Computed values

Q: What does r²SCAN molecular dynamics give for the recoil ejection of F from the surface of rearranged form of amorphous InGaZnO4 with OH, then modified (added HF: 0.9 per nm²) (kick along the outward normal to the F atom, which has 1 F-Ga bond to the surface and lies 0.22 Å below the highest atom, 1.16 nm² cell at 0 K, one trajectory after a recoil of 5.699 eV) (remark: the fragment may still share charge with the slab where its flight was stopped; a learned potential made the glass)?
A: The outward z-displacement of F at time 7.27 fs is 0.54 Å, the outward z-displacement of F at time 15.44 fs is 1.07 Å, the outward z-displacement of F at time 24.42 fs is 1.57 Å, the outward z-displacement of F at time 33.42 fs is 2.02 Å, the outward z-displacement of F at time 45.42 fs is 2.54 Å and the outward z-displacement of F at time 57.42 fs is 3.03 Å.

Q: What does HSE06 hybrid DFT give for B in an interstitial position in alpha-quartz silica in #154 (overall spin moment 1 μB when the defect charge is +2, 0 μB when it is +1, metastable arrangement when it is +2) (remark: one charge is never the lowest (negative U))?
A: The trap level E_t − E_v (2+/+) is 1.19 eV and the trap depth E_c − E_t (2+/+) is 6.63 eV.

Q: What does HSE06 hybrid DFT give for the As–Si complex (As_Si–Siᵢ) in silicon-I (overall spin moment 1 μB when the defect charge is +2, 0 μB when it is +1, metastable arrangement when it is +1) (remark: one charge is never the lowest (negative U); it has rearranged away from the named sites; the pair isn't bound at some charges; such barriers missed their lab check, and real ones can be far lower)?
A: The activation barrier for capture of an electron at charge +2, Marcus model is 0.26 eV and the E_b (Marcus), hole capture, q = +1 is 0.02 eV.

Q: What does r²SCAN molecular dynamics give for the recoil ejection of HfF from the surface of hydroxylated monoclinic HfO2(001), with 7.6 bridging OH per nm², then modified (OH replaced by F: 0.9 per nm²) (kick along the outward normal to the group HfF as a whole with ligands that it shared with its neighbours, which has 5 Hf-O and 1 F-Hf bonds to the surface and whose Hf lies 1.75 Å below the highest atom, 1.06 nm² cell at 0 K, one trajectory after a recoil of 17.99 eV, the departing fragment being the kicked atoms with any ligands that hung on them, less any that have broken away) (remark: may be off, as the trajectory didn't conserve energy well)?
A: The restoring force acting on the outgoing fragment, t = 13.3 fs is 6.74 eV/Å, the restoring force acting on the outgoing fragment, t = 26.8 fs is 5.49 eV/Å, the restoring force acting on the outgoing fragment, t = 41.8 fs is 4.91 eV/Å, the restoring force acting on the outgoing fragment, t = 58.3 fs is 4.45 eV/Å, the restoring force acting on the outgoing fragment, t = 79.3 fs is 5.76 eV/Å and the restoring force acting on the outgoing fragment, t = 104.8 fs is 1.60 eV/Å.

Task: estimate the LAK on r²SCAN geometries result for a Ga atom (bonded to 4 O; 1.98 Å from the defect) at an O vacancy (charge +2; the missing O was bonded to 2 Ga and 1 Zn; nearest metals Ga at 1.7 Å, Ga at 2.0 Å, Zn at 2.3 Å, Ga at 2.6 Å and Ga at 2.7 Å) in amorphous Ga-Zn-O with Ga:Zn = 1:1 (remark: such values missed their lab check; a learned potential made the glass).
Answer: quadrupole interaction constant C_Q of the ⁷¹Ga nucleus 26.3 MHz

Q: What does HSE06 hybrid DFT give for Ca on Al's site next to interstitial H in wurtzite AlN in P63mc (charge -1, spin 1/2, about Cs symmetry, nucleus: H with 3 Al at 2.00 to 2.10 Å, 4 N at 2.13 to 2.29 Å and 1 Ca at 2.27 Å, part of the defect and with the most spin) (remark: this charge is never the stable one)?
A: The smallest-magnitude principal value of the ¹H hyperfine tensor is 1063 MHz, the ¹H principal hyperfine coupling constant (intermediate in magnitude) is 1065 MHz and the largest-magnitude principal value of the ¹H hyperfine tensor is 1071 MHz.

Task: estimate the harmonic transition-state theory on optB88-vdW//rev-vdW-DF2 result for the reaction Sc(Me-amd)Cp2* → Sc(Me-amd)(Cp)* + (Cp)* on Al/Sc-terminated Al3Sc(111) precovered with 2.5 CH3CH(CH2)CH3 per nm² (2.03 nm² cell, Me-amd: N,N'-dimethylacetamidinate) (remark: the same calculation in rev-vdW-DF2 missed its lab check on clean surfaces' barriers; the barrier may be far too high, as the path may not begin at the reactant's lowest pose; the barrier may be far too high, as the top wasn't joined to the reactant; any barrier to entering the layer is left out; no saddle, as the path falls straight to the products; may be too fast, as any rise to the separated fragments isn't counted).
Answer: log10 of the reactive sticking coefficient at 300 °C, neglecting site blocking by the layer -4.4

Task: estimate the r2SCAN meta-GGA result for the C–Hf complex (C_O–Hf_Al) in corundum (alumina) (minimum-energy configuration at every charge state) (remark: the supercell may bias an open shell's anisotropy; not checked against measurements).
Answer: P_min (q = 0), lowest principal value of the elastic dipole tensor P_ij (P > 0 for expansion) 19.1 eV, intermediate eigenvalue of the elastic dipole tensor in charge state 0 (positive for lattice expansion) 25.0 eV and P_1 in the 0 charge state (elastic dipole principal values ordered P_1 ≥ P_2 ≥ P_3, positive for dilatation of the crystal) 29.2 eV

Q: What does r²SCAN+rVV10//rev-vdW-DF2 give for the reaction MoO2(acac)2* → MoO2(CH3C(O)CHC(CH2)O)(acac)* + H* on Mo(321) precovered with 16.2 B per nm² (1.67 nm² cell, acac: acetylacetonate) (remark: the same calculation in rev-vdW-DF2 missed its lab check on clean surfaces' barriers)?
A: The activation energy (E_a) relative to the adsorbed reactant state is 0.97 eV and the transition-state energy referenced to the vapor-phase reactant is -3.88 eV.

Task: estimate the rev-vdW-DF2 result for RhCl_ads on rhodium (100) (remark: this method missed its lab check).
Answer: formation energy relative to Rh(s), HCl(g) and H₂(g) -0.49 eV

Task: estimate the r2SCAN meta-GGA result for an In atom (bonded to 6 O; to 5 O without the defect; 2.80 Å from the defect) at interstitial H (charge +1; as a hydroxyl; nearest metals Zn at 2.5 Å, Zn at 2.5 Å, In at 2.7 Å, In at 2.7 Å and In at 2.8 Å) in amorphous In-Zn oxide (In:Zn = 5:1) (remark: not checked against measurements; a learned potential made the glass; without the cell's charged background, about 0.2 eV higher per unit of positive charge; with the core hole its sign may differ).
Answer: In 1s binding energy shift in the initial-state approximation, relative to the In mean in the pristine film 0.20 eV and initial-state contribution to the In 1s binding energy shift, referenced to the same atom with no defect present -0.06 eV

Q: What does RPBE-D3//r²SCAN+rVV10 give for Ta(NMe2)5 adsorbed on bare GaN(10-10) (coverage 0.55 per nm², reacted: split into TaC8H24N4 (on Ga and N) and C2H6N (on Ga), 1 Ta-N bond opened) (remark: not checked against measurements; other products may be lower)?
A: The E_ads for reactive adsorption from the gas phase (negative if exothermic) is -2.05 eV.

Task: estimate the r2SCAN meta-GGA result for a Zn atom (bonded to 4 O; 2.51 Å from the defect) at an O vacancy (charge +2; the missing O was bonded to 1 Ga and 3 Zn; nearest metals Zn at 2.2 Å, Ga at 2.3 Å, Zn at 2.5 Å, Zn at 2.6 Å and Ga at 3.1 Å) in non-crystalline In–Ga–Zn oxide with [In]:[Ga]:[Zn] = 1:3:6 (remark: not checked against measurements; a learned potential made the glass; includes a lasting rearrangement of the glass; without the cell's charged background, about 0.2 eV higher per unit of positive charge; with the core hole its sign may differ).
Answer: Zn 1s binding energy shift in the initial-state approximation, relative to the Zn mean in the pristine film -0.01 eV and initial-state contribution to the Zn 1s binding energy shift, referenced to the same atom with no defect present -0.05 eV

Task: estimate the r2SCAN meta-GGA result for the Si–Ti complex (Si_Zr–Ti_Zr) in monoclinic zirconia in #14 (q = 0) (remark: such values missed their lab check).
Answer: O 1s initial-state CLS (binding-energy scale, perfect-crystal reference) of one atom at a distance of 1.1 Å from the defect centre 0.61 eV, O 1s initial-state CLS (binding-energy scale, perfect-crystal reference) of one atom at a distance of 1.4 Å from the defect centre 0.50 eV, O 1s initial-state CLS (binding-energy scale, perfect-crystal reference) of one atom at a distance of 2.3 Å from the defect centre 0.48 eV, O 1s initial-state CLS (binding-energy scale, perfect-crystal reference) of one atom at a distance of 2.4 Å from the defect centre -0.07 eV, O 1s initial-state CLS (binding-energy scale, perfect-crystal reference) of one atom at a distance of 2.6 Å from the defect centre 0.50 eV and O 1s initial-state CLS (binding-energy scale, perfect-crystal reference) of one atom at a distance of 2.7 Å from the defect centre 0.40 eV

Q: What does HISS give for interstitial oxygen close to the interface between SiO₂ and GaN(11̄00) (5.4 Å into the GaN from interface 1, bonded to 4 Ga at charge +2, bonded to 1 Ga + 1 N at charge 0) (remark: one site in one model; includes a wider rearrangement of the stack; the defect moves or rebonds away from this site; the same calculation in HSE06 missed its lab check)?
A: The energy of the +2/+1 transition level relative to the valence-band edge of GaN is 1.60 eV and the energy of the +1/0 transition level relative to the valence-band edge of GaN is 1.77 eV.

Q: What does HSE06 hybrid DFT give for a Rh atom occupying a Ti lattice site in rutile titanium dioxide (charge +2, spin 3/2, about C2 symmetry, nucleus: Rh with 6 O at 1.82 to 1.97 Å, part of the defect and with the most spin) (remark: transition-metal guests' couplings missed their lab check; the ground state is unsure; the orbital term is left out, and may be large)?
A: The rhodium-103 principal hyperfine constant smallest in magnitude is 28.9 MHz, the intermediate-magnitude principal value of the ¹⁰³Rh hyperfine tensor is 29.0 MHz, the principal component of the ¹⁰³Rh A tensor largest in absolute value is 36.1 MHz and the core-polarization part of the isotropic ¹⁰³Rh hyperfine coupling is 10.0 MHz.